{"formula": "Mo (bcc) grain boundary (Σ3, twist, (110) plane) with Rh solute", "case": "most stable site, one solute atom per 0.84 nm²", "xc": "r2SCAN", "solute-to-nearest-Mo distance for the Rh solute [Å]": 2.69, "net Bader charge of the Rh solute [e]": -0.95, "Voronoi cell volume of the Rh solute [Å3]": 15.9}